Calculated properties

1. WSeBr4 (P-1): r2SCAN+rVV10 total magnetic moment per atom 0.00 μB/atom
2. Al4SiS4 (I-4): r2SCAN+rVV10 density 2.25 g/cm³, decomposition energy (negative if stable) 14 meV/atom, atomization energy per atom 4.49 eV/atom
3. Ba2ZnAs2 (Ibam), element: Ba: PET-OMAD, harmonic (on a structure that the potential relaxed and DFT didn't) lowest zone-center optical phonon frequency (MLIP, imaginary shown as negative) 62 1/cm, highest zone-centre mode wavenumber from an ML force field neglecting LO/TO splitting 194 1/cm, lowest vibrational wavenumber among modes that double the unit cell (machine-learned force field, negative when imaginary) 27 1/cm, imaginary soft-mode frequency from an ML potential (most negative value, 0 if none) 0 1/cm, MLIP maximum phonon frequency 201 1/cm, average phonon frequency from a machine-learning interatomic potential 107 1/cm
4. Ti4Cd3S8Cl6 (P-3): r2SCAN+D4 formation enthalpy -1.46 eV/atom
5. matlockite-type BiOCl: hybrid DFT (HSE06) theoretical energy band gap 3.61 eV [experiment: band gap = 3.19 eV]
6. CuBiK2Cl6 (R3): r2SCAN, of the electrons alone, at long wavelengths birefringence magnitude 0.108, index of refraction (n) 1.833
7. Hg2AlF5·2H2O (I4cm): r2SCAN+rVV10 density 6.02 g/cm³, atomization energy per atom 3.75 eV/atom
8. Zn19Si9O40S (P1): hybrid DFT (HSE06) theoretical energy band gap 4.19 eV
9. Ni2NaK3Se4 (Pmm2): r2SCAN+rVV10 (remark: without LO-TO splitting) highest Γ-point phonon frequency 289 1/cm
10. B2 PdLu: DFT-PBE total magnetic moment per atom 0.00 μB/atom
11. Ga2S (P-3m1): r2SCAN+rVV10 total magnetic moment per atom 0.00 μB/atom
12. CuYAs2 (P4/nmm), element: As: DFT (r2SCAN) avg. screening shift (As 3d5/2) -0.07 eV